First-principles data

r²SCAN+rVV10 gives AgGeSiTe4 in Pbcm, No. 57 a calculated density of 5.37 g cm⁻³, an energy above the convex hull of competing phases of 21 meV per atom and a cohesive energy of 3.20 eV/atom.
r²SCAN+U gives CsVF3 in R3m, No. 160 a bulk modulus of 59 GPa.
r2SCAN predicts that V2CoH6 in Immm, No. 71 has a bulk modulus of 121 GPa.
r²SCAN+U gives Sr2NiRhO6 in I4/m, No. 87 a bulk modulus of 148 GPa.
r²SCAN+U gives LiZn2CoMn2O8 in P2_12_12_1, No. 19 a calculated density of 5.23 g cm⁻³ and an energy above the convex hull of competing phases of 16 meV per atom.
HSE06 predicts that MgSnP2 in Pca2_1, No. 29 has a computed electronic band gap of 2.16 eV.
r2SCAN predicts that CaTcSiO5 in C2/c, No. 15 has an average volume per atom of 11.9 Å³/atom.
r²SCAN+U gives Cs4BiCu6SbF22 in Pm, No. 6 an average volume per atom of 16.7 Å³/atom.
r2SCAN predicts that a (011) slab of CsK2LiGe2Si2 in P2_12_12_1, No. 19 (remark: perhaps lowered by a distortion) has a specific surface energy of 0.33 J m-2.
r2SCAN gives Mg2Hf3Ta2N8H2 in Fmmm, No. 69 a calculated density of 10.20 g cm⁻³, an energy above the convex hull of competing phases of 162 meV per atom, a cohesive energy of 6.06 eV/atom and a density of states at the Fermi level of 0.18 per eV per atom.
TASK gives Ca2Hf5O12 in P-1, No. 2 a computed smallest vertical gap minus fundamental gap at the TASK level of 0.13 eV.
r²SCAN+U gives BaLaMnFeO6 in R3, No. 146 an average volume per atom of 12.0 Å³/atom.
r2SCAN gives a (10-14) slab of CaMgTe2 in R-3m, No. 166 a specific surface energy of 0.30 J m-2.
the RPA on two polymorphs (on r²SCAN's orbitals) gives LiI (lithium iodide) in P6_3/mmc, No. 194 a random-phase approximation (RPA) energy referenced to the alternative crystal structure of 20 meV per atom.
r2SCAN gives LaNbO in P4/nmm, No. 129 an average volume per atom of 23.2 Å³/atom.
r2SCAN predicts that SrTa3O4 in Cmmm, No. 65 has a calculated density of 10.45 g cm⁻³, an energy above the convex hull of competing phases of 132 meV per atom, a cohesive energy of 7.07 eV/atom and a density of states at the Fermi level of 0.28 per eV per atom.
r²SCAN+rVV10 predicts that a (100) slab of HBO2 (metaboric acid) in Pca2_1, No. 29 has a specific surface energy of 0.46 J m-2.
r²SCAN+U gives LaCu2O4 in C2/c (remark: not an altermagnet, but too close in energy to one to be ranked) a degree of spin polarisation of a current flowing in the best direction of 0.00 %, a largest altermagnetic band splitting of 0.00 eV and an average altermagnetic spin splitting of 0.000 eV.
HSE06 predicts that Cu5O4F in P1 has a computed lowest direct bandgap of 1.82 eV and a calculated density of 5.96 g cm⁻³.
r2SCAN predicts that CoMnFeCrN4 in Pmma, No. 51 has a computed electronic band gap of 0.00 eV.
r2SCAN gives Pd2Cu in Pnma an enthalpy of formation of -0.07 eV/atom.
r²SCAN+U gives Cs2NiFeO4 in P2_1/c, No. 14 a magnetization M of 0.00 μB/atom.
r²SCAN+rVV10 gives a (010) slab of Cs2BaTe2 in Ibam, No. 72 a specific surface energy of 0.18 J m-2.
r2SCAN predicts that Ba2NiAs2 in Pbam, No. 55 has a maximum magnetic moment on an individual atom of 0.59 μB, a magnetization of 0.00 T and an energy of the lowest non-ferromagnetic order relative to the ferromagnetic state of -16 meV per magnetic atom.